GeSb₂Se₂Te₂ (space group R3m, no. 160), neutral germanium antisite on the selenium site (next to 3 Sb), vs. pure elements, 28 atoms/cell; MACE-MPA-0 (machine-learned potential) (remark: doubtful: it includes the strain energy of another functional's geometry); formation energy 0.9 eV
SnGeSTe (space group R3m), neutral Te vacancy, 28-atom cell, from the pure elements; rev-vdW-DF2; formation energy 2.0 eV
Sc₂YN₃ (scandium yttrium nitride) (space group P3̄m1, no. 164), neutral scandium antisite on the yttrium site, vs. pure elements, 24 atoms/cell; GGA-PBEsol; formation energy -0.4 eV
CrCS (space group Pmn2₁, no. 31), neutral vacant chromium site, vs. pure elements, 24 atoms/cell; r²SCAN (remark: doubtful: it includes the strain energy of another functional's geometry); formation energy 1.3 eV
Si3As4 (space group P-43m), neutral Si vacancy, 28-atom cell, Si-rich; PBE+D3(BJ) (remark: doubtful: it includes the strain energy of another functional's geometry); formation energy 1.0 eV
WSSe (space group Pm, no. 6), neutral vacant selenium site (site 3 of 4), vs. pure elements, 24 atoms/cell; PET-OMat-S+D3(BJ) (machine-learned potential); formation energy 3.2 eV
wurtzite GaAs (space group P6₃mc, no. 186), neutral lithium interstitial, in the gallium-rich limit, using a cell of 36 atoms; PBE+D3(BJ) (remark: doubtful: it includes the strain energy of another functional's geometry); formation energy 0.3 eV
Ba2PbTiO6 (space group Fm-3m), neutral Pb-on-Ba antisite, 30-atom cell, from the pure elements; vdW-DF-cx; formation energy 4.7 eV
ScGa₃Al₂N₆ (scandium gallium aluminum nitride) (space group Cm, no. 8), neutral vacant gallium site (site 3 of 3), vs. pure elements, 36 atoms/cell; r2SCAN+rVV10 (remark: doubtful: it includes the strain energy of another functional's geometry); formation energy 7.4 eV
Cd₅HgSe₅Te (space group P3m1, no. 156), neutral tellurium antisite on the selenium site (site 5 of 5), vs. pure elements, 36 atoms/cell; GGA-PBE (remark: doubtful: it includes the strain energy of another functional's geometry); formation energy 0.6 eV
InGa₃Al₂N₆ (indium gallium aluminum nitride) (space group P3m1, no. 156), neutral vacant gallium site (site 3 of 3), vs. pure elements, 36 atoms/cell; PET-OMat-S (machine-learned potential); formation energy 6.9 eV
TiSnTaS₆ (titanium tin tantalum sulfide) (space group P3m1, no. 156), neutral vacant sulfur site (site 3 of 6), vs. pure elements, 36 atoms/cell; SevenNet-0 (machine-learned potential) (remark: doubtful: it includes the strain energy of another functional's geometry); formation energy 2.3 eV